DFT results

aqueous oxidation of the Si-H bond of an edge SiH-H group on an H-capped ten-atom silicon cage modelling the Si(100) face, by H<sub>2</sub>O<sub>2</sub> with NH<sub>3</sub>, 3 additional explicit water molecules, 1 M preassociated etchant, stepwise oxidation by ωB97M-V/C-PCM//B3LYP-D4 (remark: this method missed its lab check; the change with temperature is unreliable; probably too high, as this functional overestimates saddles with a long O-O bond) => log10 of the per-bond transition state theory rate in s⁻¹ at 80 °C with 1 M preformed etchant complex -5.8
Si-Si bond oxidation by peracetic acid in water (Si cluster model Si(OH)<sub>3</sub>-SiH(SiH<sub>3</sub>)<sub>2</sub>), explicit solvation by 3 extra waters, 1 molar etchant, oxidation in more than one elementary step by ωB97M-V/C-PCM//B3LYP-D4 (remark: this method missed its lab check; the change with temperature is unreliable) => log10 of the Eyring rate constant per bond (s⁻¹) at 80 °C and 1 M etchant -0.1
H<sub>3</sub>PO<sub>4</sub>-mediated Si–O bond scission in the SiO<sub>2</sub> model cluster Si(OSiH<sub>3</sub>)(OH)<sub>2</sub>-OSiH<sub>3</sub> in water, no additional explicit waters, 1 M etchant, associative pathway by LC-ωPBE-D3(BJ)/SMD//B3LYP-D4 (remark: this method missed its lab check; the change with temperature is unreliable) => log10 of the Eyring rate constant per bond (s⁻¹) at 80 °C and 1 M etchant 0.2, log10 of the Eyring rate constant per bond (s⁻¹) at 160 °C and 1 M etchant 0.6
HF-mediated Hf–O bond scission in the HfO<sub>2</sub> model cluster Hf(OH)<sub>3</sub>-OHf(OH)<sub>3</sub> in water, no extra explicit waters, [etchant] = 1 mol/L, route where the incoming group first coordinates the metal by ωB97M-V/C-PCM//B3LYP-D4 (remark: this method missed its lab check; the change with temperature is unreliable; the metal has fewer neighbors than in many solids, so may react far more easily than its film; the metal may hold too few waters; ωB97M-V's barriers on metals are below measured ones; forms with a further bridge, which can be much lower, were left out) => log10 of the Eyring rate constant per bond (s⁻¹) at 80 °C and 1 M etchant -1.0
Si-Br scission by HF<sub>2</sub>⁻ (aq., Si(SiH<sub>3</sub>)<sub>3</sub>-Br cluster for post-halogen-etch Si), 1 extra explicit H2O, 1 M etchant, associative mechanism by PBE0-D3(BJ)/SMD//B3LYP-D4 (remark: this method missed its lab check; the change with temperature is unreliable; rough, as its top isn't a saddle; with so few waters the barrier may be far off) => log10 of the Eyring rate constant per bond (s⁻¹) at 80 °C and 1 M etchant 6.2
the aqueous cleavage of the Ti-N bond of Ti(OH)3-NHTi(OH)3 (a cluster model of the oxidised surface of a nitride of Ti) by Cl⁻, 3 further explicit waters, etchant at 1 mol/L, a path on which the metal first binds the new group by r2SCAN-D4/SMD//B3LYP-D4 (remark: this method missed its lab check; the change with temperature is unreliable; the metal has fewer neighbors than in many solids, so may react far more easily than its film; the metal may hold too few waters; ωB97M-V's barriers on metals are below measured ones; forms with a further bridge, which can be much lower, were left out) => log10 of the Eyring rate constant per bond (s⁻¹) at 80 °C and 1 M etchant 9.7
the aqueous cleavage of the Zr-O bond of Zr(OH)3-OZr(OH)3 (a cluster model of ZrO2) by H2O2 (keeping its O-O bond), 3 further explicit waters, etchant at 1 mol/L, a path on which the metal first binds the new group by ωB97M-V/SMD//B3LYP-D4 (remark: this method missed its lab check; the change with temperature is unreliable; the metal has fewer neighbors than in many solids, so may react far more easily than its film; the metal may hold too few waters; ωB97M-V's barriers on metals are below measured ones; forms with a further bridge, which can be much lower, were left out) => log10 of the Eyring rate constant per bond (s⁻¹) at 80 °C and 1 M etchant 4.9
the aqueous cleavage of the Si-N bond of Si(CH3)3-NHSiH3 (a cluster model of SiCN) by HO2⁻ (keeping its O-O bond), 3 further explicit waters, etchant at 1 mol/L, direct path with no adduct by ωB97M-V/C-PCM//B3LYP-D4 (remark: this method missed its lab check; the change with temperature is unreliable; ωB97M-V's Si-N barriers are far below those from measured etch rates) => log10 of the Eyring rate constant per bond (s⁻¹) at 80 °C and 1 M etchant -1.2